First-principles data

acetylacetone (enol) adsorbed on β-Si3N4(10-10) with 4.5 NH2 and 4.5 NH per nm², coverage 0.76 per nm², reacted: split into C5H7O2 (unbound) and H (on N), 1 O-H bond opened by HSE06-D3//r2SCAN+rVV10 (remark: not checked against measurements; other products may be lower) → reactive chemisorption energy, gas-phase reference (negative = exothermic) -1.14 eV
C₂H₆ on the clean Ti-terminated TiN(111) surface, coverage 1.08 per nm², reacted: split into C2H2 (on Ti) and 4 × H (on Ti), 4 C-H bonds opened by rev-vdW-DF2 (remark: the same calculation in r2SCAN+rVV10 missed its lab check; other products may be lower) → reactive chemisorption energy, gas-phase reference (negative = exothermic) -5.39 eV
SiH2I2 adsorbed on hydroxylated wurtzite ZnO(0001), with 5.6 bridging OH per nm², coverage 0.92 per nm², reacted: split into SiH2 (on O) and 2 × I (on Zn), 2 I-Si bonds opened by HSE06-D3//r2SCAN+rVV10 (remark: not checked against measurements; the slab has an unscreened polarization field; other products may be lower) → reactive chemisorption energy, gas-phase reference (negative = exothermic) -5.95 eV
SiBr4 adsorbed on bare monoclinic HfO2(-111), coverage 0.76 per nm², reacted: split into SiBr3 (on Hf and O) and Br (on Hf), 1 Br-Si bond opened by RPBE-D3//r2SCAN+rVV10 (remark: not checked against measurements; other products may be lower) → reactive chemisorption energy, gas-phase reference (negative = exothermic) -2.48 eV